Simulation summary

According to DFT-r2SCAN, InAl2P2Bi (I-4m2) has an E_form of -0.30 eV per atom.